According to r²SCAN+rVV10, K4NpS5 (I4/m) has a highest spin moment in any atom-centred sphere of 1.74 Bohr magnetons.
At the r²SCAN level, RuK2O2F4 (No. 12) shows a formation energy of -2.15 eV per atom.
At the r²SCAN level, Mo2ThSi2C (No. 123) shows a theoretical electronic band gap of 0.00 eV.
At the r²SCAN level, silver hexafluorotitanate (Ag2TiF6) (No. 162) shows a basal-plane hole effective mass of 8.6 mₑ and a hole effective mass along the c axis of 11 mₑ.
At the r²SCAN+U+rVV10 level, Mn2CoO6 (No. 162) shows an electron mass m* in the basal (ab) plane of 1.7 mₑ and an electron effective mass along the c axis of 1.4 mₑ.
At the r²SCAN+rVV10 level, C4H14CaN2O7 (No. 2) shows a C45 of -0.8 GPa, a C46 of -0.1 GPa and a C56 of 0.1 GPa.
According to r²SCAN, BiCaO2Cl (No. 11) has an average Bader volume per Ca atom of 12.6 Å^3, an average Bader volume per Bi atom of 23.3 Å^3, an average Bader volume per O atom of 15.1 Å^3 and an average Bader volume per Cl atom of 32.8 Å^3.
According to r²SCAN + spin-orbit coupling, BaCaMgSe3 (Cmcm) has a VB spin splitting of 0.00 meV, a valence-band linear Rashba/Dresselhaus spin-splitting coefficient of 0.00 eV Å, a CB spin splitting of 0.00 meV and a spin-splitting strength α in the conduction band of 0.00 eV Å.
At the r²SCAN level, PtRh2Fe (No. 25) shows an average Bader volume per Fe atom of 10.1 Å^3, an average Bader volume per Rh atom of 14.3 Å^3 and an average Bader volume per Pt atom of 16.9 Å^3.
At the r²SCAN level, Ba3SrNb2O9 (P63/m) shows a Ba 5p PDOS per atom integrated over occupied states of 5.9, a centroid of the occupied Ba 5p PDOS (E_VBM = 0) of -10.70 eV, a Nb 4d PDOS per atom integrated over occupied states of 2.6, a centroid of the occupied Nb 4d PDOS (E_VBM = 0) of -3.11 eV, an O 2p PDOS per atom integrated over occupied states of 5.1 and a centroid of the occupied O 2p PDOS (E_VBM = 0) of -1.68 eV.
At the r²SCAN+rVV10 level, PuSrLiCl6 (No. 163) shows a magnetisation μ0M of 0.24 T.
According to r²SCAN+rVV10, Rb3TaTe2S2 (Fmm2) has an E above hull of 26 meV/atom, a cohesive energy (E_coh) of 3.96 eV per atom, a mass density of 4.18 g/cm³ and a formation enthalpy with spin-orbit coupling of -1.210 eV per atom.